NiAs-type MgTe, Cl_Te, sublattice concentration 1/36 by OFR2 (remark: doubtful: it includes the strain energy of another functional's geometry) -> ΔE_sub -0.12 eV
indium telluride In2Te3 (P1, No. 1), Zn_In (4-fold site), sublattice concentration 1/14 by r2SCAN+D3(BJ) -> unit-cell edge length a 4.262 Å, b-axis lattice constant 4.347 Å, c lattice constant 10.39 Å, mean distance between the dopant and its 4 nearest neighbours 2.667 Å, relative change in volume per atom -0.668 %
yttrium ruthenium germanide YRu2Ge2 (I4/mmm, No. 139), (100)-oriented surface, 6.3-Å-thick slab by r²SCAN -> specific surface energy 2.08 J m-2
yttrium hafnium cobalt arsenide YHfCoAs2 (P63mc, No. 186) by PBEsol -> elastic modulus C44 86.10 GPa, VRH Poisson's ratio 0.250, longitudinal sound velocity vl (polycrystalline) 5.064 km/s, transverse acoustic velocity vT in polycrystalline form 2.924 km/s, ΘD (elastic) 367.4 K